Computed values

## OH-terminated α-cristobalite SiO2(101) with 4.9 OH nm⁻² as single silanols, reaction O-H* + SiF4 → O-SiF3* + HF (first ligand exchange), 1.63 nm² cell
HSE06-D3(BJ)//r²SCAN+rVV10 with a CCSD(T) cluster correction results
remark: not checked against measurements
E(pre-reaction complex) − E(surface) − E(gas-phase reactant): -0.31 eV
net energy change from isolated reactants to isolated products: 0.01 eV
reaction energy ΔE_r before product desorption, referenced to the separated reactants: -0.30 eV
gaseous product desorption energy: 0.31 eV